| formula | case | method | remark | free-surface segregation energy from an interstitial site in bulk Mo (negative if bound) (solute left where the cleavage finds it) [eV] |
|---|---|---|---|---|
| C impurity at the bcc-Mo Σ19(116)[11̄0] STGB | one solute atom per 0.61 nm² | r2SCAN | not checked against measurements | -2.42 |